DFT results

According to PBEsol on r2SCAN geometries, Mg solute in Al3Sc (scandium trialuminide) (No. 221) (rich conditions defined by equilibrium with the elemental solids or by vacancy formation energies falling to zero, other intermetallic or compound phases disregarded) (remark: the same calculation in r2SCAN missed its lab check) has an equilibrium activation energy Q for diffusion via Al vacancies in the Al-rich limit, measured from its lowest-energy site of 2.74 eV and a Q (V_Al mechanism, equilibrium, Sc-rich, from the most stable site) of 1.98 eV.